| crystal | space group | system | functional | remark | b(⁹³Nb) in A∥ = a + 2b [MHz] |
|---|---|---|---|---|---|
| alpha-quartz silica | - | niobium replacing silicon, charge -1, spin 1, about C2 symmetry, nucleus: Nb with 4 O at 1.97 to 2.02 Å, part of the defect and with the most spin | DD-PBE0 on HSE06 geometries | transition-metal guests' couplings missed their lab check; the orbital term is left out, and may be large | 24.5 |
| diamond cubic silicon | Fd-3m | substitutional niobium, charge 0, spin 1/2, about D2d symmetry, nucleus: Nb with 4 Si at 2.51 to 2.52 Å, part of the defect and with the most spin | HSE | transition-metal guests' couplings missed their lab check; the orbital term is left out, and may be large | -63.7 |